| formula | space group | system | method | remark | result |
|---|---|---|---|---|---|
| 1T-PdSe2 | - | at 10 GPa | rev-vdW-DF2 | - | lowest Γ-point phonon frequency excluding acoustic modes (imaginary reported as negative) 117.6 cm^-1 |
| orthorhombic C3Si | Pmma | - | SevenNet-l3i5 (machine-learned potential) | doubtful: it relaxed to a cell whose proportions differ from the given one's by over 8% | lowest Γ-point phonon frequency excluding acoustic modes (imaginary reported as negative) 271.0 cm^-1 |
| cubic TiPdPtGa | F-43m | on the lattice of TiPdNiGa | MACE-MPA-0 (machine-learned potential) | - | lowest Γ-point phonon frequency excluding acoustic modes (imaginary reported as negative) 120.4 cm^-1 |
| orthorhombic Sc4Sb2AsTe | Cmmm | - | HSE06 | - | lowest Γ-point phonon frequency excluding acoustic modes (imaginary reported as negative) 74.03 cm^-1 |
| rhombohedral ordered InP0.5As0.5 | R-3m | - | r2SCAN | - | lowest Γ-point phonon frequency excluding acoustic modes (imaginary reported as negative) 33.11 cm^-1; isotropic average of the lattice thermal conductivity tensor at 300 K 16.82 W m-1 K-1; orientation-averaged phonon thermal conductivity at 300 K for isotopically pure material 16.86 W m-1 K-1 |
| monoclinic VTaGe4 | C2/m | - | PET-OMAD-S (machine-learned potential) | - | lowest Γ-point phonon frequency excluding acoustic modes (imaginary reported as negative) 123.9 cm^-1 |
| GeSe2 | I4/mcm | on the lattice of PbSe2 | SevenNet-l3i5 (machine-learned potential) | - | lowest Γ-point phonon frequency excluding acoustic modes (imaginary reported as negative) -130.9 cm^-1 |
| tetragonal Ca4PbTe5 | I4/mmm | at 0.5 GPa | PBEsol | - | lowest Γ-point phonon frequency excluding acoustic modes (imaginary reported as negative) 26.76 cm^-1 |